{"compound": "bixbyite (Ia-3) Y₂O₃ with a hydroxylated (111) face carrying bridging OH at an areal density of 3.1 nm⁻²", "system": "surface Y atom (bonded to 5 O, and to Cl of the adsorbate; 1.5 Å below the adsorbate-free surface's top heavy atom) beside reacted MoO2Cl2 (split into ClMoO2 (on O and Y) and Cl (on Y)), adsorbed at a surface density of 0.52 × 10¹⁴ per cm²", "method": "r2SCAN+rVV10", "remark": "other products may be lower", "smallest bond length d(Y–O) [Å]": 2.17, "distance from Y to its farthest bonded O neighbor [Å]": 2.61, "bond length between surface Y and adsorbate Cl [Å]": 2.70}